a constant relaxation time in r2SCAN with spin-orbit coupling gives rhombohedral GaGe2Te (R3m) (temperature: 300, doping: 20) a CRTA Seebeck coefficient α at an n-type carrier density of 10²⁰ cm⁻³ and 300 K of -70 uV/K and a Seebeck coefficient at 300 K and a hole concentration of 10²⁰ cm⁻³ in the constant relaxation time approximation of 50 uV/K.